Computed values

HSE06 run on Sr2SnSe4 (I41/a) finished: calculated Eg (direct) = 2.97 eV
HSE06 run on Sr2CuO2F2 (I4/mmm) finished: calculated Eg (direct) = 3.24 eV, crystallographic density Dx = 5.08 g/cm^3
PBE0 run on cubic ScF3 finished: calculated Eg (direct) = 10.09 eV, crystallographic density Dx = 2.58 g/cm^3, energy relative to competing phases = -4195 meV/atom; vs experiment: density 2.53 g/cm³ (293 K)
HSEsol run on SrGa2GeSe6 (P1) finished: calculated Eg (direct) = 2.83 eV, crystallographic density Dx = 4.91 g/cm^3, energy relative to competing phases = 48 meV/atom
HSE06 run on AgAl2Cl7 (C2) finished: calculated Eg (direct) = 5.41 eV
HSE06 run on B2O3 (C2) finished: calculated Eg (direct) = 7.71 eV
HSE06 run on K2BeSiS4 (C2) finished: calculated Eg (direct) = 4.61 eV
HSE06 run on Ba2LuNbO6 (Fm-3m) finished: calculated Eg (direct) = 4.59 eV, crystallographic density Dx = 7.22 g/cm^3, energy relative to competing phases = -59 meV/atom